Calculated properties

Within our DFT code (r2SCAN), GaN grown in a hydrogen ambient (10^−1 bar, 1400 °C, anion share 1) with Mg at a doping level of 10^16.5 cm⁻³ and given a post-growth anneal at 800 °C (remark: hydrogen from H2 or its compound with the anion, whichever gives it the lower chemical potential) is found to have a Fermi level at 300 K of 0.230 eV.
ZnO grown in a hydrogen ambient (10^0 bar, 1300 °C, anion share 1) with Li at a doping level of 10^20.2 cm⁻³ and given a post-growth anneal at 800 °C was studied in VASP (PBEsol) (remark: hydrogen from H2 or its compound with the anion, whichever gives it the lower chemical potential), where its Fermi level at 300 K equals 0.0475 eV, its acceptor level equals 0.234 eV, its log10 of the compensating charge per cm³ equals 15.42, its log10 of the solubility per cm³ equals 21.48 and its supersaturation equals -0.772 eV.